MoW3S8, sheet by PBE (remark: doubtful: the cell and its end members may not have kept one structure) -> energy of mixing from WS2 and MoS2 as such sheets -1.804 meV/atom
Mo3WS8, sheet by revPBE (remark: doubtful: it includes the strain energy of another functional's geometry) -> energy of mixing from WS2 and MoS2 as such sheets -1.658 meV/atom